We ran hybrid DFT (HSE06) on Al on Si's site next to F on O's site in α-quartz SiO2 (P3221) (charge +1, spin 1/2, about C1 symmetry, nucleus: F with 1 Si at 1.68 Å and 1 Al at 1.81 Å, part of the defect, 2.77 Å from the atom with the most spin) (remark: HSE06, which gave the structure, may spread the hole too far; in a test radical the isotropic part was over 25% off the all-electron value) and found that its principal value of A(¹⁹F) with the smallest magnitude is -7.87 MHz, its principal fluorine-19 hyperfine coupling of intermediate magnitude is -10.7 MHz, its principal value of A(¹⁹F) with the largest magnitude is -13.0 MHz and its core contribution to the ¹⁹F Fermi-contact hyperfine coupling is 0.33 MHz.

When an O atom (bonded to 3 In; 3.36 Å from the defect) at interstitial H (charge -1; as H on metal; nearest metals Ga at 1.7 Å, Zn at 1.8 Å, Ga at 2.5 Å, In at 2.9 Å and In at 3.2 Å) in amorphous InGaZnO4 cooled from the melt at 3 K/ps is calculated with DFT (r2SCAN) (remark: not checked against measurements; a learned potential made the glass; usually not the lowest form at this charge; without the cell's charged background, about 0.2 eV higher per unit of positive charge; with the core hole its sign may differ), the initial-state oxygen 1s core-electron binding energy minus its mean value in the film without defects is -0.47 eV and the change in the atom's initial-state O 1s binding energy on introducing the defect is 0.04 eV.

We ran hybrid DFT (HSE06) on a Zr substitutional on Si in beta-silicon nitride (P63/m) and found that its d_min(Zr–N), q = -4 is 1.92 angstrom and its zirconium displacement from the lattice site in the -4 charge state is 0.58 angstrom.

When the gas-phase dissociation nPrCOOH → CH3CH2CH2CO + OH (parent molecule: butyric acid) is calculated with CCSD(T)//ωB97X-D3(BJ) (remark: not checked against measurements), the bond cleavage energy at 0 K is 4.63 eV.

When an O vacancy with added F near the interface of orthorhombic Hf0.5Zr0.5O2(100) on amorphous SiO2 (0.3 Å into the orthorhombic Hf0.5Zr0.5O2 from interface 1) is calculated with TASK (remark: one site in one model; one charge is only metastable; the same calculation in HSE06 missed its lab check), the thermodynamic transition level (+1/0) with respect to the valence band maximum of orthorhombic Hf0.5Zr0.5O2 is 5.82 eV and the thermodynamic transition level (+1/-1) with respect to the valence band maximum of orthorhombic Hf0.5Zr0.5O2 is 5.48 eV.

When the step along [0-11] (that of faces tilted towards (100)) on the (211) surface of Mo (Im-3m) (unreconstructed, one layer high, from the vicinal (12 5 5) surface with terraces 15.3 Å wide) is calculated with LDA on rescaled PBEsol geometries (remark: such dipoles came out smaller than the few measured ones), the step dipole moment per repeat unit (positive when it reduces the work function) is 0.132 D.

When the acid dissociation [Ru(C3H3O4)(H2O)4]²⁺ ⇌ [Ru(C3H2O4)(H2O)4]⁺ + H⁺ in water (ligand, in any protonation state: malonate) is calculated with ωB97M-V/SMD//B3LYP-D4 with no outer waters and a literature proton hydration energy (remark: this method missed its lab check; the method's mean absolute error on like measurements is 4.1 log units), the dissociation constant (pKa, 25 °C) is -5.7 and the ΔG° of reaction at 25 °C is -32.3 kJ mol⁻¹.

When the complex formation equilibrium [In(H2O)6]³⁺ + C4H13N3 ⇄ [In(C4H13N3)(H2O)3]³⁺ + 3 H2O in aqueous medium (ligand, in any protonation state: diethylenetriamine) is calculated with ωB97M-V/SMD//B3LYP-D4 with 12 explicit outer waters plus a DLPNO-CCSD(T) correction found without them (remark: the same calculation in ωB97M-V/SMD missed its lab check; the method's mean absolute error on like measurements is 2.3 log units), the log stability constant (log₁₀ K) at 25 °C is 17.0.

We ran transition-state theory on rev-vdW-DF2//r²SCAN+rVV10 on the reaction AsH3 → AsH2* + H* on amorphous HfO2 with 6.7 OH per nm² (1.19 nm² cell, gas at 10 Pa) (remark: this method missed its lab check on sticking probabilities; one patch of a glass that a learned potential made; the product can fall back, so it assumes a further step that takes 1 s; with estimated vibrations) and found that its lg(r_net / s⁻¹) per site, competing pathways excluded, T = 150 °C is -29.8, its lg(r_net / s⁻¹) per site, competing pathways excluded, T = 250 °C is -26.4, its lg(r_net / s⁻¹) per site, competing pathways excluded, T = 350 °C is -24.0 and its lg(r_net / s⁻¹) per site, competing pathways excluded, T = 450 °C is -22.3.

When a 2-atom Co cluster on Ru(0001), with a full layer of H in fcc hollows (lowest form found, including any reaction with the surface) is calculated with RPBE (remark: the same calculation in r2SCAN+rVV10 missed its lab check; it reacts with the surface, and a lower structure may well be missing), the energy per atom to break the cluster up completely into isolated adatoms on the surface is 0.71 eV, the ΔE per atom relative to bulk metal is 1.12 eV and the per-atom atomisation energy of the adsorbed cluster into gas-phase atoms, leaving the clean slab is 3.24 eV.

We ran r²SCAN+rVV10 on bis(ethylcyclopentadienyl)ruthenium adsorbed on a full inhibitor layer of pyridine (bound by pyridine → C5H4N* + ½ H2; 4.7 per nm²) on W (110), bare (1.48 nm² cell) and found that its shortest distance from the molecule's C to an inhibitor's H is 2.63 angstrom, its Δz of the precursor's Ru from the undisturbed layer's top heavy atom, positive above it is 3.1 angstrom and its Bader charge of the adsorbate is 0.01 e.

When RuAl (ruthenium aluminide) (Pm-3m) (under a constant hydrostatic pressure of 8 GPa, in tension along [111], other stresses relaxed, stress and strain counted from the hydrostatic state) is calculated with DFT (r2SCAN) (remark: run without spin, though a magnetic state lies lower at the highest stress), the lowest normal-mode frequency of a small supercell at tensile strain ε = 10% (centre-of-mass translations omitted, negative for an unstable mode) is 2.80 THz and the lowest normal-mode frequency of a small supercell at tensile strain ε = 12.5% (centre-of-mass translations omitted, negative for an unstable mode) is 1.92 THz.

When a pair made of a C substitutional on O and a vacancy on the O sublattice in sapphire (aluminum oxide) (charge +1, spin 1/2, about C1 symmetry, nucleus: Al with 5 O at 1.84 to 2.06 Å and 1 C at 2.08 Å, 2.08 Å from the atom with the most spin) is calculated with PBEsol on HSE06 geometries, the aluminum-27 nuclear quadrupole coupling eQV_zz/h is -6.03 MHz and the site spin magnetisation (Voronoi-cell integration) is 0.043 electrons.

We ran optB88-vdW//r²SCAN+rVV10 on the reaction SiH3(NiPr2) → C6H16NSi* + H* (by C-H scission; SiH3(NiPr2) = (diisopropylamino)silane) at a full inhibitor layer of aniline (bound by aniline → C6H6N* + ½ H2; 5.4 per nm²), less one molecule per cell, on Cu (111), bare (1.48 nm² cell) (remark: not checked against measurements) and found that its transition-state level, with the zero of energy at the separated reactants is 2.27 eV, its activation barrier from the adsorbed state is 2.85 eV, its ΔETS, inhibited minus uninhibited surface, each at its best site is 1.85 eV and its reaction energy before product desorption, relative to the separated reactants is 1.93 eV.

We ran r²SCAN+rVV10//rev-vdW-DF2 on the reaction SiH3SiH2* → SiH3* + SiH2* on Mo/Si-terminated tetragonal MoSi2(110) (remark: not checked against measurements; an adsorbate has partly split) and found that its reaction energy relative to isolated adsorbed species, without coadsorbate interactions is 0.09 eV.

We ran one-shot HSE06 on r²SCAN+rVV10 orbitals and geometries on a substrate-free ZrO2 film with a thickness of 2 cation layers, cut parallel to the (100) plane of the polar Pca21 crystal (polar axis c, bare) (remark: not checked against measurements; the film left that phase as it relaxed, and what it became depends on the search) and found that its slab energy in excess of the bulk crystal divided by the total area of both surfaces is 1.202 J/m2 and its energy above the bulk monoclinic (P21/c) polymorph is 1027.8 meV per cation.